Computed values

We ran PBE0-D3(BJ)//ωB97X-D3(BJ) on the gas-phase dissociation Mo(C2H4)(CO)3 → Mo(C2H4)(CO)2 + CO (remark: not checked against measurements) and found that its bond dissociation energy at 0 K is 2.04 eV.
We ran PBE0-D3(BJ)//ωB97X-D3(BJ) on the gas-phase dissociation SnCl2(OMe2) → SnCl(OMe2) + Cl (remark: not checked against measurements) and found that its bond dissociation energy at 0 K is 4.09 eV.
We ran CCSD(T)//ωB97X-D3(BJ) on the gas-phase dissociation InMe(NHMe) → In(NHMe) + CH3 (remark: not checked against measurements) and found that its bond dissociation energy at 0 K is 0.77 eV.
We ran r2SCAN-D4//ωB97X-D3(BJ) on the gas-phase dissociation IrMeCl2 → IrCl2 + CH3 (remark: not checked against measurements) and found that its bond dissociation energy at 0 K is 2.36 eV.
When the gas-phase dissociation Nb(NMe2)3 → Nb(NMe2)2 + NMe2 is calculated with ωB97M-V//ωB97X-D3(BJ) (remark: not checked against measurements), the bond dissociation energy at 0 K is 3.38 eV.
When the gas-phase dissociation NbEtCl4 → NbEtCl3 + Cl is calculated with r2SCAN-D4//ωB97X-D3(BJ) (remark: not checked against measurements), the bond dissociation energy at 0 K is 3.37 eV.
When the gas-phase dissociation BMe3(PH3) → BMe3 + PH3 is calculated with CCSD(T)//ωB97X-D3(BJ) (remark: not checked against measurements), the bond dissociation energy at 0 K is 0.06 eV.
When the splitting of a free SiBr₂I₂ molecule into neutral SiBr₂I and I fragments is calculated with r2SCAN-D4//ωB97X-D3(BJ) (remark: not checked against measurements), the bond dissociation energy at 0 K is 2.76 eV.
We ran ωB97M-V//ωB97X-D3(BJ) on the gas-phase dissociation GeMe3(NEtMe) → GeMe2(NEtMe) + CH3 (remark: not checked against measurements) and found that its bond dissociation energy at 0 K is 3.29 eV.
We ran r2SCAN-D4//ωB97X-D3(BJ) on the gas-phase dissociation As(SiMe3)Cl2 → As(SiMe3)Cl + Cl (remark: not checked against measurements) and found that its bond dissociation energy at 0 K is 3.24 eV.
We ran ωB97M-V//ωB97X-D3(BJ) on the gas-phase dissociation TMDSO → CH3SiHOSiH(CH3)2 + CH3 (parent molecule: 1,1,3,3-tetramethyldisiloxane) (remark: not checked against measurements) and found that its bond dissociation energy at 0 K is 4.04 eV.
When the gas-phase dissociation SiI(NMe2) → SiI + NMe2 is calculated with r2SCAN-D4//ωB97X-D3(BJ) (remark: not checked against measurements), the bond dissociation energy at 0 K is 3.66 eV.
We ran ωB97M-V//ωB97X-D3(BJ) on the dissociation of gaseous SiCl₂(NH₂) into SiCl₂ and NH₂ (remark: not checked against measurements) and found that its bond dissociation energy at 0 K is 2.61 eV.
When the splitting of a free TaO₂Br molecule into neutral TaO₂ and Br fragments is calculated with r2SCAN-D4//ωB97X-D3(BJ) (remark: not checked against measurements), the bond dissociation energy at 0 K is 3.97 eV.
When the gas-phase dissociation Zr(NH2)2(NMe2) → Zr(NH2)(NMe2) + NH2 is calculated with ωB97M-V//ωB97X-D3(BJ) (remark: not checked against measurements; a ground state's spin is unsure; spin-contaminated), the bond dissociation energy at 0 K is 4.49 eV.
When the gas-phase dissociation MoCp(OMe) → MoCp + OCH3 is calculated with r2SCAN-D4//ωB97X-D3(BJ) (remark: not checked against measurements), the bond dissociation energy at 0 K is 4.70 eV.
When the gas-phase dissociation CoCl2Br → CoCl2 + Br is calculated with B2GP-PLYP-D3(BJ)//ωB97X-D3(BJ) (remark: not checked against measurements), the bond dissociation energy at 0 K is 1.16 eV.
When the dissociation of gaseous LaH₂(NH₂) into LaH₂ and NH₂ is calculated with B2GP-PLYP-D3(BJ)//ωB97X-D3(BJ) (remark: not checked against measurements), the bond dissociation energy at 0 K is 4.15 eV.
We ran PBE0-D3(BJ)//ωB97X-D3(BJ) on the gas-phase dissociation RhHCl → RhCl + H (remark: not checked against measurements) and found that its bond dissociation energy at 0 K is 2.45 eV.
When the gas-phase dissociation Me2SO2 → CH3SO2CH2 + H (parent molecule: dimethyl sulfone) is calculated with CCSD(T)//ωB97X-D3(BJ) (remark: not checked against measurements), the bond dissociation energy at 0 K is 4.44 eV.
When the splitting of a free SiCl(NCO) molecule into neutral Si(NCO) and Cl fragments is calculated with PBE0-D3(BJ)//ωB97X-D3(BJ) (remark: not checked against measurements), the bond dissociation energy at 0 K is 4.38 eV.
We ran r2SCAN-D4//ωB97X-D3(BJ) on the gas-phase dissociation SiI2 → SiI + I (remark: not checked against measurements) and found that its bond dissociation energy at 0 K is 2.85 eV.
We ran ωB97M-V//ωB97X-D3(BJ) on the splitting of a free CrO₂ molecule into neutral CrO and O fragments (remark: not checked against measurements; unsure, as CCSD(T) disagrees; the double hybrid and the other functionals disagree) and found that its bond dissociation energy at 0 K is 5.05 eV.
We ran B2GP-PLYP-D3(BJ)//ωB97X-D3(BJ) on the splitting of a free CClI₃ molecule into neutral CI₃ and Cl fragments (remark: not checked against measurements) and found that its bond dissociation energy at 0 K is 2.77 eV.